CrTiNbN3 (P-3m1, no. 164) / PBEsol / ΔE_f -1.23 eV/atom